Calculated properties

NiSi2 (space group Fm-3m), N atoms randomly occupying interstitial sites, 12.1 defects per 100 lattice sites, static lattice, directionally averaged by LDA + Kubo-Greenwood on PBEsol geometries (remark: not checked against measurements; not fully relaxed) => electrical resistivity in the T → 0 limit 201 μΩ cm, residual electrical resistivity normalized by defect concentration 17 μΩ cm per % of sites
TaC (space group Fm-3m), random distribution of tantalum vacancies, c = 12.0/100 per lattice site, or 24% relative to Ta sites only, static ions, directional average by PBEsol + Kubo-Greenwood (remark: not checked against measurements; some light atoms bonded to each other) => electrical resistivity in the T → 0 limit 182 μΩ cm, residual electrical resistivity normalized by defect concentration 15 μΩ cm per % of sites
Ti (space group P63/mmc), randomly placed interstitial C atoms, 6.2 per 100 lattice sites, atoms at rest, averaged over directions by PBEsol + Kubo-Greenwood (remark: not checked against measurements) => electrical resistivity in the T → 0 limit 86.2 μΩ cm, residual electrical resistivity normalized by defect concentration 14 μΩ cm per % of sites
Ru80N20 with an amorphous structure, melt-quenched, frozen ions by LDA + Kubo-Greenwood on PBEsol geometries (remark: the same calculation in r2SCAN missed its lab check on glasses; a learned potential made the glass) => resistivity at 0 K 106 μΩ cm
HfSi2 (space group Cmcm), site-exchange disorder, chemical long-range order 0.76 on a scale from 0 for random to 1 for ordered, stationary atoms, mean over directions by LDA + Kubo-Greenwood on PBEsol geometries (remark: not checked against measurements; the lattice partly rebuilt itself on relaxing) => electrical resistivity in the T → 0 limit 169 μΩ cm
HfN (space group Fm-3m), randomly placed Ta atoms on Hf sites, 2.9 per 100 lattice sites, or 6% of the Hf sites, atoms at rest, averaged over directions by r2SCAN + Kubo-Greenwood on PBEsol geometries (remark: not checked against measurements; the extrapolation to zero broadening is over 20% unsure) => electrical resistivity in the T → 0 limit 7.5 μΩ cm, residual electrical resistivity normalized by defect concentration 2.6 μΩ cm per % of sites
Co (space group P63/mmc), C atoms randomly occupying interstitial sites, 6.2 defects per 100 lattice sites, initialized ferromagnetically, no phonons, orientationally averaged, Mott two-current model without spin mixing by PBEsol + Kubo-Greenwood (remark: not checked against measurements; spin mixing could raise it; functionals differ widely on it) => electrical resistivity in the T → 0 limit 28.3 μΩ cm, residual electrical resistivity normalized by defect concentration 4.5 μΩ cm per % of sites
TiSi (space group Pnma), random distribution of silicon vacancies, c = 12.0/100 per lattice site, or 24% relative to Si sites only, static ions, directional average by LDA + Kubo-Greenwood on PBEsol geometries (remark: not checked against measurements; may be somewhat high, as the method gives the perfect crystal a resistivity too; the host has few or slow carriers, so it may be off severalfold; the lattice partly rebuilt itself on relaxing; a cell changed shape, which a film might not allow; not fully relaxed) => electrical resistivity in the T → 0 limit 178 μΩ cm, residual electrical resistivity normalized by defect concentration 15 μΩ cm per % of sites
TaSi2 with an amorphous structure, melt-quenched, frozen ions by r2SCAN + Kubo-Greenwood on PBEsol geometries (remark: this method missed its lab check on glasses; such Si-rich glasses come out far too low; a learned potential made the glass) => resistivity at 0 K 189 μΩ cm
TiSi2 (space group Fddd), random distribution of titanium vacancies, c = 6.2/100 per lattice site, or 19% relative to Ti sites only, static ions, directional average by r2SCAN + Kubo-Greenwood on PBEsol geometries (remark: not checked against measurements) => electrical resistivity in the T → 0 limit 115 μΩ cm, residual electrical resistivity normalized by defect concentration 19 μΩ cm per % of sites
Cu (space group Fm-3m), randomly placed Si atoms on Cu sites, 5.8 per 100 lattice sites, atoms at rest, averaged over directions by LDA + Kubo-Greenwood on PBEsol geometries (remark: not checked against measurements) => electrical resistivity in the T → 0 limit 14.5 μΩ cm, residual electrical resistivity normalized by defect concentration 2.5 μΩ cm per % of sites
amorphous Cu20Al80, melt-quenched, atoms at rest by r2SCAN + Kubo-Greenwood on PBEsol geometries (remark: this method missed its lab check on glasses; a learned potential made the glass) => resistivity at 0 K 27.5 μΩ cm
ScAl3 (space group Pm-3m), random distribution of aluminum vacancies, c = 5.8/100 per lattice site, or 8% relative to Al sites only, static ions, directional average by r2SCAN + Kubo-Greenwood on PBEsol geometries (remark: not checked against measurements) => electrical resistivity in the T → 0 limit 68.4 μΩ cm, residual electrical resistivity normalized by defect concentration 12 μΩ cm per % of sites
TiAl3 (space group I4/mmm), site-exchange disorder, D022 phase, LRO parameter η = 0.75, with 1 fully ordered and 0 fully disordered, no thermal vibrations, isotropic average by LDA + Kubo-Greenwood on PBEsol geometries (remark: not checked against measurements) => electrical resistivity in the T → 0 limit 162 μΩ cm
W (space group Im-3m), N atoms randomly occupying interstitial sites, 3.0 defects per 100 lattice sites, static lattice, directionally averaged by LDA + Kubo-Greenwood on PBEsol geometries (remark: not checked against measurements; spin-orbit coupling, which is left out, would probably raise it) => electrical resistivity in the T → 0 limit 21.2 μΩ cm, residual electrical resistivity normalized by defect concentration 7.1 μΩ cm per % of sites
AlNi (space group Pm-3m), site-exchange disorder, chemical long-range order 0.51 on a scale from 0 for random to 1 for ordered, stationary atoms, mean over directions by LDA + Kubo-Greenwood on PBEsol geometries (remark: not checked against measurements; a cell changed shape, which a film might not allow) => electrical resistivity in the T → 0 limit 68.3 μΩ cm
WSi2 (space group I4/mmm), randomly placed P atoms on Si sites, 5.8 per 100 lattice sites, or 9% of the Si sites, atoms at rest, averaged over directions by PBEsol + Kubo-Greenwood (remark: not checked against measurements; the extrapolation to zero broadening is over 20% unsure; the host has few or slow carriers, so it may be off severalfold) => electrical resistivity in the T → 0 limit 28.1 μΩ cm, residual electrical resistivity normalized by defect concentration 4.8 μΩ cm per % of sites
Al3Ru2 (space group I4/mmm), random distribution of aluminum vacancies, c = 6.0/100 per lattice site, or 10% relative to Al sites only, static ions, directional average by r2SCAN + Kubo-Greenwood on PBEsol geometries (remark: not checked against measurements) => electrical resistivity in the T → 0 limit 99.2 μΩ cm, residual electrical resistivity normalized by defect concentration 17 μΩ cm per % of sites
Pd2Si (space group P-62m), randomly distributed Si_Pd substitutional defects, c = 3.2/100 per lattice site, or 5% relative to Pd sites only, static ions, directional average by r2SCAN + Kubo-Greenwood on PBEsol geometries (remark: not checked against measurements; part may come from the host's own distortion; a cell changed shape, which a film might not allow) => electrical resistivity in the T → 0 limit 113 μΩ cm, residual electrical resistivity normalized by defect concentration 36 μΩ cm per % of sites
PdSi with an amorphous structure, melt-quenched, frozen ions by PBEsol + Kubo-Greenwood (remark: the same calculation in r2SCAN missed its lab check on glasses; a learned potential made the glass) => resistivity at 0 K 154 μΩ cm
ZrN (space group Fm-3m), random distribution of nitrogen vacancies, c = 5.8/100 per lattice site, or 12% relative to N sites only, static ions, directional average by PBEsol + Kubo-Greenwood (remark: not checked against measurements) => electrical resistivity in the T → 0 limit 68.1 μΩ cm, residual electrical resistivity normalized by defect concentration 12 μΩ cm per % of sites
TiC (space group Fm-3m), randomly distributed Cl_C substitutional defects, c = 5.8/100 per lattice site, or 12% relative to C sites only, static ions, directional average by PBEsol + Kubo-Greenwood (remark: not checked against measurements) => electrical resistivity in the T → 0 limit 104 μΩ cm, residual electrical resistivity normalized by defect concentration 18 μΩ cm per % of sites
AlCu (space group C2/m), random distribution of copper vacancies, c = 6.0/100 per lattice site, or 12% relative to Cu sites only, static ions, directional average by PBEsol + Kubo-Greenwood (remark: not checked against measurements; over 15% unsure, as the sampled cells differ) => electrical resistivity in the T → 0 limit 13.7 μΩ cm, residual electrical resistivity normalized by defect concentration 2.3 μΩ cm per % of sites
TaN (space group Fm-3m), randomly distributed Al_Ta substitutional defects, c = 5.8/100 per lattice site, or 12% relative to Ta sites only, static ions, directional average by r2SCAN + Kubo-Greenwood on PBEsol geometries (remark: not checked against measurements; may be somewhat high, as the method gives the perfect crystal a resistivity too; the perfect host distorts too; part may come from the host's own distortion) => electrical resistivity in the T → 0 limit 81.7 μΩ cm, residual electrical resistivity normalized by defect concentration 14 μΩ cm per % of sites